Computed values

When the RhCl(PF3)2 + H → Rh(PF3)2 + HCl reaction with all species adsorbed on Rh(111) is calculated with RPBE//rev-vdW-DF2 (remark: probably too high; only an estimate, as no saddle converged), the E_act vs. separately adsorbed reactants is 1.03 eV. When an O atom (bonded to 1 In and 2 Ga at 1.82 to 2.10 Å) in amorphous In-Ga mixed oxide with a molar In-to-Ga ratio of 1:1 (defect-free, melt-quenched sample 4) is calculated with r²SCAN (remark: such values missed their lab check; a learned potential made the glass), the C_Q(¹⁷O) is 5.72 MHz and the η (EFG) is 0.29. When interstitial hydrogen near the interfaces of SiO2 on the polar basal faces of 4H-SiC (2.0 Å into the amorphous SiO2 from interface 2, the C face, (000-1), of 4H-SiC against SiO2, bonded to 1 O at charge +1, bonded to 1 C at charge -1) is calculated with TASK (remark: one site in one model; its depth differs with its charge; the same calculation in HSE06 missed its lab check), the thermodynamic charge-state transition energy (+1/-1) measured from the valence band top of 4H-SiC is 0.79 eV. We ran r²SCAN+rVV10 on the reaction Al-N + HCl → Al-Cl + H-N of one molecule with one Al-N bond in non-crystalline AlN (at one representative 1.9 Å Al–N bond, attacked Al coordinated by 4 N, leaving N by 4 Al at 112°, 116° and 121° to that bond) (remark: this method missed its lab check on reaction energies; a learned potential made the glass; other bonds change too; the search is unsure in glasses with a metal; the molecule falls apart with no barrier; the attacked bond doesn't fully break) and found that its ΔrG at 25 °C and gas partial pressures of 1 bar each is 3.18 eV, its ΔrG at 400 °C and gas partial pressures of 1 bar each is 3.81 eV and its ΔrG at 900 °C and gas partial pressures of 1 bar each is 4.63 eV. When the reaction O-H* + HfCp(NMe2)3 → O-Hf(C5H5)(NMe2)2* + HNMe2 (HfCp(NMe2)3 = (cyclopentadienyl)tris(dimethylamido)hafnium) at a full inhibitor layer of methanesulfonic acid (bound by MeSO3H + OH* → CH3SO3* + H2O; 3.4 per nm²) on amorphous SiO2 with 4.1 OH per nm² (1.45 nm² cell) is calculated with ωB97M-V//r²SCAN+rVV10 (remark: not checked against measurements; from a constrained structure, not a true saddle; one patch of a glass that a learned potential made; the slab has a lower form), the energy of the transition state with respect to the separated reactants is 0.98 eV, the surface reaction barrier starting from the adsorbed state is 1.83 eV and the ΔETS = ETS(with inhibitor) − ETS(without inhibitor), best site on each surface is 2.69 eV. When the second intermediate in the aqueous cleavage of the Ge-Si bond of Ge(SiH3)(OH)2-SiH3 (a cluster model of SiGe) by water (helped by ethylenediamine) (3 further explicit waters, etchant at 1 mol/L, associative path; at this point: with the bond broken and a new group on the center) is calculated with B3LYP-D4/C-PCM, the interatomic distance r(Ge-Si) for the bond to the departing group is 4.142 Å. When C_Cl in free-standing monolayer β-ZrNCl is calculated with r²SCAN+rVV10 (remark: such values missed their lab check), the (+1/+2) defect level above the top of the valence band is 0.19 eV, the (+1/+2) defect level below the bottom of the conduction band is 2.00 eV, the vacuum-aligned ε(+2/+1) is -6.75 eV, the (0/+1) defect level above the top of the valence band is 1.48 eV, the donor ionization energy (0/+1) is 0.71 eV and the vacuum-aligned ε(+1/0) is -5.46 eV. When a free-standing (100) slab of monoclinic (P21/c) Hf0.5Zr0.5O2 with 6 cation layers (alternating Hf and Zr planes, 1 NH3 adsorbed per 27 Å² cell on each surface) is calculated with LDA on r²SCAN+rVV10 geometries (remark: not checked against measurements), the surface energy (mean of both faces, relative to the crystal and free NH3 at 0 K) is 0.81 J/m², the excess energy over the bulk monoclinic (P21/c) polymorph and free NH3 molecules at 0 K is 232.6 meV per cation and the ΔE_ads per NH3 vs. the bare slab (exothermic if negative) is -1.888 eV. When the gas-phase dissociation TaF5(py) → TaF4(py) + F (py: pyridine) is calculated with r²SCAN-D4//ωB97X-D3(BJ) (remark: not checked against measurements), the bond strength (BDE, 0 K) is 6.37 eV. When an In atom (bonded to 6 O; 3.56 Å from the defect) at an O vacancy (charge +2; the missing O was bonded to 3 In; nearest metals In at 2.3 Å, In at 2.4 Å, In at 3.0 Å, Ga at 3.5 Å and In at 3.6 Å) in low-density amorphous InGaZnO4 (5.53 g/cm³) is calculated with LAK on r²SCAN geometries (remark: such values missed their lab check, which had only other elements; a learned potential made the glass; includes a lasting rearrangement of the glass), the ¹¹⁵In quadrupole coupling C_Q (eQV_zz/h) is -196 MHz. When CH3CH2CH2C* → CH3CH2CHC* + H* on the Si-terminated (10-11) surface of hexagonal MoSi2 is calculated with harmonic transition-state theory on r²SCAN+rVV10//rev-vdW-DF2 (remark: the same calculation in rev-vdW-DF2 missed its lab check on barriers), the log10 of the forward rate constant in s⁻¹ at 200 °C is 11.0, the log10 of the forward rate constant in s⁻¹ at 300 °C is 11.3, the log10 of the forward rate constant in s⁻¹ at 400 °C is 11.6 and the 300 °C reverse rate constant per site at unit coverages, log10(k/s⁻¹) is 8.2. We ran r²SCAN+rVV10 on Pca2₁ HfO2 with 6.25% In on cation sites, compensated by vacancies on 1.56% of O sites ((001) film, biaxial strain ε = +2%, one quasi-random cation arrangement in a Hf30In2O63 cell) and found that its Z*(In), mean is 3.61 e, its Z*(Hf), mean is 5.16 e and its Z*(O), mean is -2.57 e.